formula & space group & system & method & remark & result & experiment \\
\hline
YZrCu2Ga2 & P-6m2 & - & BEEF-vdW & - & DOS near E_F (about ±0.2 eV) 0.746 states/eV per atom & - \\
TiMoGe₄ & F222 & - & HSE06 hybrid DFT & - & DOS near E_F (about ±0.2 eV) 0.260 states/eV per atom & - \\
Ti₃TaRu₄ & P4/mmm & - & r²SCAN+SOC & - & DOS near E_F (about ±0.2 eV) 0.383 states/eV per atom & - \\
TiCu₃S₄ & P4̄3m & - & optB88-vdW & doubtful: the average over energy may be far from the value at the Fermi level itself, and can even change the other way & DOS near E_F (about ±0.2 eV) 1.031 states/eV per atom & - \\
dirubidium tetrachlorochromate (Rb₂CrCl₄) & I4/mmm & - & r2SCAN meta-GGA & - & DOS near E_F (about ±0.2 eV) 0.115 states/eV per atom; spin polarization near the Fermi level 100 %; largest on-site spin moment 3.648 Bohr magnetons & ordered moment 3.8 μB (K2NiF4 type, for Cr, 4.3 K, neutron scattering) \\
Y₄Au₃Li & P4/mmm & - & HSEsol & - & DOS near E_F (about ±0.2 eV) 0.459 states/eV per atom & - \\
Mg₂La & Fd3̄m & on the lattice of Mg2Y & PBEsol+SOC & doubtful & DOS near E_F (about ±0.2 eV) 0.872 states/eV per atom & - \\
MoNiCu & I4mm & - & HSE06 hybrid DFT & - & DOS near E_F (about ±0.2 eV) 0.465 states/eV per atom; mean Fermi speed 6.113 10⁵ m/s; VRH shear modulus G 90.90 GPa; polycrystalline Young's modulus (Hill) 237.9 GPa; second-order elastic constant C11 372.0 GPa; second-order elastic constant C12 122.9 GPa & - \\
HfTi3P4 & Pm-3m & on the lattice of HfZr3P4 & GGA-PBEsol & - & DOS near E_F (about ±0.2 eV) 0.715 states/eV per atom & - \\
Ti₂PdAl₃ & R3̄m & - & PBEsol+SOC & - & DOS near E_F (about ±0.2 eV) 0.894 states/eV per atom; largest on-site spin moment 0.555 Bohr magnetons; largest absolute orbital contribution to an atom's magnetic moment 0.004 Bohr magnetons & - \\
VW₂C₂N & Amm2 & on the lattice of NbW2C2N & HISS & - & DOS near E_F (about ±0.2 eV) 0.065 states/eV per atom & - \\
AuNiO₂ & P6₃/mmc & on the lattice of AuRhO2 & HSE12s & - & DOS near E_F (about ±0.2 eV) 0.357 states/eV per atom; spin polarization near the Fermi level 58.74 %; largest on-site spin moment 1.703 Bohr magnetons & - \\
Zr₃TaC₄ & Cmmm & - & r²SCAN+SOC & - & DOS near E_F (about ±0.2 eV) 0.195 states/eV per atom & - \\
V2In & I4/mmm & - & GGA-PBEsol & - & DOS near E_F (about ±0.2 eV) 0.705 states/eV per atom; mean Fermi speed 3.465 10⁵ m/s; VRH shear modulus G 90.95 GPa; polycrystalline Young's modulus (Hill) 226.2 GPa; second-order elastic constant C11 248.4 GPa; second-order elastic constant C12 118.5 GPa & - \\
HfTaB₄ & Pmmm & - & r2SCAN meta-GGA & - & DOS near E_F (about ±0.2 eV) 0.223 states/eV per atom; unscreened plasma energy averaged over polarisation directions 6.923 eV; bulk resistivity × MFP, directional mean 9.609 10⁻¹⁶ Ω m² & - \\
Ta₄GaC₂As & P6̄m2 & - & r2SCAN meta-GGA & - & DOS near E_F (about ±0.2 eV) 0.287 states/eV per atom & - \\
Sr2RuGa & R3m & - & vdW-DF-cx & - & DOS near E_F (about ±0.2 eV) 0.812 states/eV per atom & - \\
MgCu2Ga & P4/mmm & +1.2% shear strain between [100] and [001] & r²SCAN+D3(BJ) & - & DOS near E_F (about ±0.2 eV) 0.235 states/eV per atom; mean Fermi speed 11.31 10⁵ m/s; E(ε) − E(0) 0.454 meV per atom; shear stress τ 0.896 GPa & - \\
Nb2TaMo & C2/m & - & SG4 & - & DOS near E_F (about ±0.2 eV) 1.124 states/eV per atom; mean Fermi speed 5.382 10⁵ m/s & - \\
Ta₂VC & P6₃/mmc & - & WC & - & DOS near E_F (about ±0.2 eV) 1.058 states/eV per atom & - \\
V₂Co₃Ni & Cmmm & - & MS-PBEl & - & DOS near E_F (about ±0.2 eV) 1.149 states/eV per atom & - \\
ScTi2RuN & I4/mcm & - & GGA-PBEsol & - & DOS near E_F (about ±0.2 eV) 0.943 states/eV per atom & - \\
W₄AlGe & I422 & - & DFT-LDA & - & DOS near E_F (about ±0.2 eV) 0.640 states/eV per atom & - \\
Ti₂AlC & R3̄m & - & MS2 & - & DOS near E_F (about ±0.2 eV) 0.335 states/eV per atom; mean Fermi speed 4.221 10⁵ m/s; energy difference ΔE with respect to the P63/mmc phase 43.78 meV per atom & - \\